Computed values

Be5Fe (#216), under uniaxial strain of -1.5% in the [001] direction; DFT-LDA; computed band gap Eg 0.0 eV
In2VF6 (#12), spins antiparallel between neighbouring (110) planes; DFT (PBEsol); largest atomic spin magnetic moment 1.022 Bohr magnetons; energy relative to the ferromagnetically initialized configuration -15.51 meV per V atom
HfVRuNi (P4mm); DFT (PBEsol); mean density of states in a window of roughly ±0.2 eV centred on EF 1.093 states/eV per atom; average Fermi velocity 2.241 10⁵ m/s
PdPtCu2O4 (#10); r2SCAN meta-GGA; a-axis length 5.058 Å; cell parameter along the b axis 2.928 Å; c 6.222 Å; density 9.225 g/cc; mean nearest-neighbour (NN) spacing 1.950 Å; β (conventional cell) 105.8 deg
LiB3S5 (#1); BLYP+D3(BJ) (remark: doubtful: it includes the strain energy of another functional's geometry); ΔHf -0.8 eV per atom
vanadium disulfide (VS2) (#205), UUDD spin arrangement; HSE06 hybrid DFT; magnetic moment per atom 0.0 μ_B/atom
SOI2 (#14), at 1 GPa; r2SCAN+D3(BJ); computed band gap Eg 1.5 eV
Fr2PdH4 (#139); r2SCAN+rVV10; ΔHf -0.3 eV per atom